First-principles data

Calculations on the (010) surface of PtSbSe (Pmn21) (10.3 Å film) with hybrid DFT (HSE06) (remark: doubtful: it includes the strain energy of another functional's geometry) yield a specific surface energy of 1.3 J/m2.
With DFT (r2SCAN), we obtain for a (001) slab of tetragonal W6Mo intermetallic (I4/mmm) (thickness t = 11.0 Å) a specific surface energy of 4.4 J/m2.
Calculations on the (010) surface of Cu5Sb (C2/m) (7.5 Å film) with DFT (PBEsol) yield a specific surface energy of 1.2 J/m2.
With r2SCAN+D3(BJ), we obtain for a (001) slab of cubic HfS2 (hafnium sulfide) (Fd-3m) (thickness t = 12.8 Å) a specific surface energy of 0.8 J/m2.
With DFT (r2SCAN), we obtain for a (110) slab of tetragonal Hf5TaFe4 intermetallic (P4/mmm) (thickness t = 6.6 Å) (remark: doubtful) a specific surface energy of 2.1 J/m2.
Calculations on a (001) slab of tetragonal LiUN2 (lithium uranium nitride) (I41/amd) (thickness t = 5.5 Å) with SevenNet-l3i5 (machine-learned potential) yield a specific surface energy of 0.6 J/m2.
Calculations on β-RbSiH3(100) surface (thickness t = 13.8 Å) with r2SCAN+D3(BJ) yield a specific surface energy of 0.2 J/m2.
Calculations on the (11-20) surface of ZrCuGa (P-6m2) (4.1 Å film) with MACE-MPA-0 (machine-learned potential) yield a specific surface energy of 1.5 J/m2.
Calculations on a (101) slab of tetragonal V3Cr2Ru intermetallic (P4/mmm) (thickness t = 11.0 Å) with hybrid DFT (HSE06) (remark: doubtful: it includes the strain energy of another functional's geometry) yield a specific surface energy of 3.5 J/m2.
With DFT (r2SCAN), we obtain for the (100) surface of Rb2PdSe2 (Immm) (5.7 Å film) a specific surface energy of 0.7 J/m2.
With MACE-MPA-0 (machine-learned potential), we obtain for the (11-20) surface of Co2Cu5 (R-3m) (6.2 Å film) a specific surface energy of 1.8 J/m2.
With hybrid DFT (HSE06), we obtain for the (001) surface of YAgS2 (C2/m) (12.2 Å film) a specific surface energy of 1.0 J/m2.
With MACE-MPA-0 (machine-learned potential), we obtain for a (10-10) slab of trigonal MgSc2Pd3 intermetallic (P-3m1) (thickness t = 7.9 Å) a specific surface energy of 1.2 J/m2.
Calculations on a (11-20) slab of rhombohedral CaPtAl2 intermetallic (R3m) (thickness t = 8.6 Å) with DFT (PBEsol) yield a specific surface energy of 1.3 J/m2.
With hybrid DFT (HSE06), we obtain for orthorhombic CuBiSF2(110) surface (Cmcm) (thickness t = 3.7 Å) a specific surface energy of 0.1 J/m2.
With DFT (PBEsol), we obtain for a (100) slab of orthorhombic Hf2TaMoSi2 (hafnium tantalum molybdenum silicide) (Pmn21) (thickness t = 5.3 Å) a specific surface energy of 2.9 J/m2.